When mercury aluminum telluride (HgAl₂Te₄) (I4̄) is calculated with r2SCAN and r2SCAN+rVV10, the largest Pockels coefficient is 7.16 pm/V, the largest n3r is 170 pm/V and the largest n3r over the permittivity along the field is 14.2 pm/V.

When strontium nickel oxide (SrNiO₃) (P6₃mc) is calculated with r2SCAN and r2SCAN+U, the largest Pockels coefficient is 3.58 pm/V, the largest n3r is 81.0 pm/V and the largest n3r over the permittivity along the field is 2.48 pm/V.

When zinc indium gallium oxide (ZnInGaO₄) (R3m) is calculated with r²SCAN, the largest Pockels coefficient is 0.64 pm/V, the largest n3r is 5.24 pm/V and the largest n3r over the permittivity along the field is 0.46 pm/V.

When BaCaMgP2 (Cmc21) is calculated with r2SCAN and r2SCAN+rVV10, the largest Pockels coefficient is 4.42 pm/V, the largest n3r is 89.0 pm/V and the largest n3r over the permittivity along the field is 5.11 pm/V.

We ran r²SCAN on DyCuS2 (Pnma) and found that its largest Pockels coefficient is 0.00 pm/V, its largest n3r is 0.00 pm/V and its largest n3r over the permittivity along the field is 0.00 pm/V.

We ran r²SCAN on N₁₂P₆SeZn₄ (I4̄3m) and found that its largest Pockels coefficient is 0.92 pm/V, its largest n3r is 8.17 pm/V, its largest n3r over the permittivity along the field is 1.00 pm/V and its refractive index is 2.074.

When lutetium tantalum oxide (LuTa₇O₁₉) (P6̄c2) is calculated with r²SCAN, the largest Pockels coefficient is 0.09 pm/V, the largest n3r is 1.04 pm/V and the largest n3r over the permittivity along the field is 0.03 pm/V.

We ran r2SCAN and r2SCAN+rVV10 on tungsten molybdenum sulfide (W₂MoS₆) (P6̄m2) and found that its largest Pockels coefficient is 0.28 pm/V, its largest n3r is 13.7 pm/V and its largest n3r over the permittivity along the field is 1.06 pm/V.

We ran r²SCAN on ordered Mg₀.₁₂₅Zn₀.₈₇₅Se (F4̄3m) and found that its largest Pockels coefficient is 2.64 pm/V, its largest n3r is 39.8 pm/V, its largest n3r over the permittivity along the field is 4.35 pm/V and its refractive index is 2.471.

When beryllium tin nitride (BeSnN₂) (I4̄2d) is calculated with r²SCAN, the largest Pockels coefficient is 1.30 pm/V, the largest n3r is 19.6 pm/V and the largest n3r over the permittivity along the field is 1.72 pm/V.

When C₃Na₃O₉Y (Ama2) is calculated with r²SCAN, the largest Pockels coefficient is 3.28 pm/V, the largest n3r is 12.3 pm/V and the largest n3r over the permittivity along the field is 1.80 pm/V.

We ran r²SCAN on Ca₂O₆SbY (Pc) and found that its largest Pockels coefficient is 3.53 pm/V, its largest n3r is 25.3 pm/V and its largest n3r over the permittivity along the field is 0.89 pm/V.

We ran r²SCAN on BGaO₄Sr (Pbam) and found that its largest Pockels coefficient is 0.00 pm/V, its largest n3r is 0.00 pm/V and its largest n3r over the permittivity along the field is 0.00 pm/V.

We ran r²SCAN on Al₉BO₁₉Si₂ (Cm) and found that its largest Pockels coefficient is 0.54 pm/V, its largest n3r is 2.40 pm/V and its largest n3r over the permittivity along the field is 0.33 pm/V.

We ran r2SCAN and r2SCAN+rVV10 on Mg3GeTe4 (I-42m) and found that its largest Pockels coefficient is 0.62 pm/V, its largest n3r is 10.2 pm/V and its largest n3r over the permittivity along the field is 1.02 pm/V.

When Zn2SiS4 (I-42m) is calculated with r²SCAN, the largest Pockels coefficient is 2.87 pm/V, the largest n3r is 33.3 pm/V and the largest n3r over the permittivity along the field is 4.15 pm/V.

We ran r²SCAN on Be2Sn2AsP3 (C2) and found that its largest Pockels coefficient is 1.29 pm/V, its largest n3r is 43.3 pm/V and its largest n3r over the permittivity along the field is 3.56 pm/V.

We ran r2SCAN and r2SCAN+rVV10 on C₄H₈ClLiO₂ (P2₁2₁2₁) and found that its largest Pockels coefficient is 0.31 pm/V, its largest n3r is 1.14 pm/V and its largest n3r over the permittivity along the field is 0.30 pm/V.

When Na2BaSi2O6 (P21) is calculated with r²SCAN, the largest Pockels coefficient is 0.61 pm/V, the largest n3r is 2.62 pm/V and the largest n3r over the permittivity along the field is 0.29 pm/V.

When LaYO2(CN2) (P3m1) is calculated with r²SCAN, the largest Pockels coefficient is 1.47 pm/V, the largest n3r is 10.9 pm/V and the largest n3r over the permittivity along the field is 0.91 pm/V.

When Ge₄S₆Si (Cc) is calculated with r2SCAN and r2SCAN+rVV10, the largest Pockels coefficient is 2.23 pm/V, the largest n3r is 46.0 pm/V and the largest n3r over the permittivity along the field is 3.51 pm/V.

We ran r2SCAN and r2SCAN+rVV10 on CsGeS₄Sm (P2₁2₁2₁) and found that its largest Pockels coefficient is 0.71 pm/V, its largest n3r is 6.51 pm/V and its largest n3r over the permittivity along the field is 0.68 pm/V.

When tantalum ruthenium arsenide (TaRuAs) (F4̄3m) is calculated with r²SCAN, the largest Pockels coefficient is 0.85 pm/V, the largest n3r is 65.0 pm/V, the largest n3r over the permittivity along the field is 2.24 pm/V and the refractive index is 4.239.

We ran r2SCAN and r2SCAN+rVV10 on BaCaMgPSb (Cmc2₁) and found that its largest Pockels coefficient is 4.57 pm/V, its largest n3r is 110 pm/V and its largest n3r over the permittivity along the field is 6.65 pm/V.

When 6H-CSi is calculated with r²SCAN, the largest Pockels coefficient is 0.28 pm/V, the largest n3r is 4.75 pm/V and the largest n3r over the permittivity along the field is 0.48 pm/V.

We ran r2SCAN and r2SCAN+rVV10 on gallium telluride (Ga₂Te₃) (Cc) and found that its largest Pockels coefficient is 14.1 pm/V, its largest n3r is 480 pm/V and its largest n3r over the permittivity along the field is 32.0 pm/V.

When ordered ZnW₀.₅Mo₀.₅N₂ (P6̄m2) is calculated with r²SCAN, the largest Pockels coefficient is 0.11 pm/V, the largest n3r is 6.10 pm/V and the largest n3r over the permittivity along the field is 0.17 pm/V.

We ran r²SCAN on ClGa₃Na₄O₁₂Si₃ sodalite and found that its largest Pockels coefficient is 0.86 pm/V, its largest n3r is 3.08 pm/V, its largest n3r over the permittivity along the field is 0.60 pm/V and its refractive index is 1.53.

When copper magnesium gallium sulfide (CuMg₂GaS₄) (I4̄2m) is calculated with r²SCAN, the largest Pockels coefficient is 0.60 pm/V, the largest n3r is 7.48 pm/V and the largest n3r over the permittivity along the field is 1.00 pm/V.

When CuInSe₄Si (I4̄) is calculated with r2SCAN and r2SCAN+rVV10, the largest Pockels coefficient is 5.27 pm/V, the largest n3r is 109 pm/V and the largest n3r over the permittivity along the field is 10.9 pm/V.

We ran r2SCAN and r2SCAN+rVV10 on barium yttrium aluminum sulfide (Ba₂YAlS₅) (Cmc2₁) and found that its largest Pockels coefficient is 1.77 pm/V, its largest n3r is 18.5 pm/V and its largest n3r over the permittivity along the field is 1.67 pm/V.

When ZnH4C4O4 (C2) is calculated with r²SCAN, the largest Pockels coefficient is 2.67 pm/V, the largest n3r is 9.84 pm/V and the largest n3r over the permittivity along the field is 2.42 pm/V.